Computed values

HSE06 + transition-state theory with r²SCAN prefactors gives an O vacancy trapping two H in amorphous InGaZnO4 prepared by cooling at 270 K/ps (avg. over sites) (remark: a learned potential made the glass; not checked against measurements; a larger cell would probably lower r2SCAN's barrier at some sites) a log10 of the per-second rate, lowest barrier, for 2 M–H → H2 at charge 0 and 100 °C of -8.4, a log10 of the per-second rate, lowest barrier, for 2 M–H → H2 at charge 0 and 250 °C of -2.1 and a log10 of the per-second rate, lowest barrier, for 2 M–H → H2 at charge 0 and 400 °C of 1.4.